Simulation summary

bare a-Al$_2$O$_3$, etch step ClF3(g) → ClF2 (on 1 Al and 1 O) + F (on 1 Al) (ClF3 breaking its Cl-F bond), computational cell spanning 1.11 nm² in the surface plane by r2SCAN+rVV10 (remark: a lower product lies off this path; one patch of a glass that a learned potential made) → zero-point vibrational energy (ZPVE) contribution to the reaction energy from isolated reactants to product 0.04 eV
MoSi2, step along [3-31] on the (110) surface, C11b structure, unreconstructed, one layer high by DFT (PBEsol) (remark: the same calculation in r2SCAN+rVV10 missed its lab check; not converged with the slab's thickness or the k-mesh) → edge energy per length divided by that of the step parallel to [1-10] 3.93
hydroxylated monoclinic ZrO2(-111), with 4.5 bridging OH per nm², Zr atom (in C3H9NOZr; bonded to N and O, and to 3 O of the surface) of the adsorbed product of the step (O)2Zr(NEtMe)2* + H2O → (O)2Zr(NEtMe)(OH)* + HNEtMe (earlier: Zr(NEtMe)4 binds at O-H and loses NEtMe as HNEtMe, then the grafted group loses NEtMe as HNEtMe to another O-H), coverage 0.75 per nm² by r2SCAN ΔSCF on r2SCAN+rVV10 geometries (remark: its lab check passed, but had no case like this; the product may have lower forms; less sure for a transition metal in a compound) → Zr 3d5/2 CLS relative to the substrate component -0.70 eV, Zr 3d5/2 CLS in the initial-state approximation, relative to the substrate peak -0.90 eV, core-hole screening contribution to the Zr 3d5/2 BE shift relative to the substrate signal 0.20 eV
wurtzite ZnO with Na on 16.7% of the cation sites and Y on 16.7% of the cation sites, stress-free, one quasi-random Zn32Na8Y8O48 cell, lowest unconstrained path found for polarization reversal in 48 formula units by r2SCAN+rVV10 (remark: not checked against measurements) → barrier height for polarization switching 21.3 meV per formula unit